Calculated properties

compound	functional	remark	Φ_Bn [eV]	Φ_Bp [eV]
film of δ-NbN(100) on Li2AgSb(100)	r2SCAN+rVV10 with HSE06 band edges	this method failed a lab check: a barrier's change between two metals on one substrate	0.744	-0.0792
film of TbHg(110) on Lu2Si2O7(110)	r2SCAN+rVV10 with HSE06 band edges	this method failed a lab check: a barrier's change between two metals on one substrate; 4f levels left out	1.52	5.21
film of TiN(100) on BaSe3(100)	r2SCAN+rVV10 with HSE06 band edges	this method failed a lab check: a barrier's change between two metals on one substrate	0.147	1.71
Ca2N contact to ZrNCl monolayer	r2SCAN+rVV10 with HSE06 band edges	the sheet didn't stay whole; this method failed a lab check: a barrier's change between two contacts, against spectra	-0.477	3.36
film of Ni(100) on CaMnO3(010)	r2SCAN+rVV10 with HSE06 band edges	this method failed a lab check: a barrier's change between two metals on one substrate	-0.185	2.10
film of PdGa(100) on ZnSiAs2(100)	r2SCAN+rVV10 with HSE06 band edges	this method failed a lab check: a barrier's change between two metals on one substrate	1.23	0.461
Fm-3m Pt(111) on P-3m1 CaZn2P2(0001), fit 2	r2SCAN+rVV10 with HSE06 band edges	this method failed a lab check: a barrier's change between two metals on one substrate	0.836	0.660
P63/mmc Ti2AlC(0001) on Pnma Ca2Sn(100)	r2SCAN+rVV10 with HSE06 band edges	this method failed a lab check: a barrier's change between two metals on one substrate	-0.0537	0.433